Mn₂Co₅SnB₂ (space group P4/mbm) by r2SCAN + spin-orbit coupling → magnetic anisotropy energy 0.098 meV per magnetic atom
MnFeZn₆ (space group P4/mmm) by r2SCAN + spin-orbit coupling → magnetic anisotropy energy -0.18 meV per magnetic atom